Q: What does OFR2 give for Ga5NPAs3 [P1] (P1 configuration, 40% heteroatomic pairs) (remark: doubtful: it includes the strain energy of another functional's geometry)?
A: The relative energy taking the Cm atomic ordering with 42% unlike-species pairs as zero is 2.429 meV atom⁻¹.

Task: estimate the HSE12 result for Si3GeC4 [Cm] (Cm configuration, 38% heteroatomic pairs) (remark: doubtful: it includes the strain energy of another functional's geometry).
Answer: relative energy taking the Cm atomic ordering with 42% unlike-species pairs as zero -2.565 meV atom⁻¹

Task: estimate the PBEsol+D3(BJ) result for Be2ZnCd2SSe4 [Cm] (Cm order with 67% unlike pairs) (remark: doubtful: it includes the strain energy of another functional's geometry).
Answer: relative energy taking the Cm atomic ordering with 42% unlike-species pairs as zero -6.471 meV atom⁻¹

Q: What does HSE06+D3 give for W2MoSe3STe2 [P1] (P1 configuration, 46% heteroatomic pairs)?
A: The relative energy taking the Cm atomic ordering with 42% unlike-species pairs as zero is 4.586 meV atom⁻¹.